First-principles data

With HISS, we obtain for a neutral missing Ti atom (V(Ti)) in TiRhPdCu (No. 47) (cell size N_atoms = 32) a density of states within about 0.4 eV of the Fermi level of 0.250 states/eV per atom. Calculations on Hf5VNb2Co4 (No. 139) with DFT-PBEsol yield a density of states within about 0.4 eV of the Fermi level of 1.023 states/eV per atom, a spin polarisation near the Fermi level of 13.96 % and a largest spin moment on one atom of 1.038 μB. With DFT-r2SCAN, we obtain for Nb4Ru4C3N (No. 107) a density of states within about 0.4 eV of the Fermi level of 0.604 states/eV per atom, a shear modulus (Hill average) of 172.9 GPa, a Young's modulus (Hill average) of 433.6 GPa, a Poisson's ratio (Hill average) of 0.254, a longitudinal speed of sound in a polycrystal of 7.475 km/s and a transverse speed of sound in a polycrystal of 4.293 km/s. With DFT-PBEsol, we obtain for Pt3Ti2NiAl9 (No. 146) a density of states within about 0.4 eV of the Fermi level of 0.517 states/eV per atom and an energy of mixing from PtNiAl3 and PtTiAl3 in the P3m1 structure of 54.70 meV/atom. With OFR2, we obtain for Mg4Ag4BiSb3 (No. 107) a density of states within about 0.4 eV of the Fermi level of 0.177 states/eV per atom. Calculations on HfScNbB6 (No. 187) with WC yield a density of states within about 0.4 eV of the Fermi level of 0.116 states/eV per atom. With r2SCAN+SOC, we obtain for a neutral Sc antisite on the Pd site (Sc(Pd)) (site 3 of 3) in Ba2ScPd4Sn3 (No. 115) (cell size N_atoms = 30) a density of states within about 0.4 eV of the Fermi level of 0.609 states/eV per atom. Calculations on CaHgGe (P4/nmm) with DFT (LDA) yield a density of states within about 0.4 eV of the Fermi level of 0.309 states/eV per atom. With DFT-r2SCAN, we obtain for Fe2Al3 (No. 139) a density of states within about 0.4 eV of the Fermi level of 0.839 states/eV per atom, a spin polarisation near the Fermi level of -18.32 % and a largest spin moment on one atom of 0.117 μB. With DFT-PBEsol, we obtain for a Cu-on-Co substitution (Cu(Co)) (next to 6 Co and 6 Pd) in Co2Pd3Ni2 (No. 160) (dopant: Cu, 12.5%) a density of states within about 0.4 eV of the Fermi level of 1.256 states/eV per atom, a spin polarisation near the Fermi level of -61.86 %, a net spin moment of the cell of 21.38 μB and a largest spin moment on one atom of 1.972 μB. With r2SCAN+rVV10, we obtain for TaNb2Rh3 (No. 123) a density of states within about 0.4 eV of the Fermi level of 0.764 states/eV per atom. Calculations on LuCo2Ge2 (I4/mmm) with HSEsol yield a density of states within about 0.4 eV of the Fermi level of 0.241 states/eV per atom.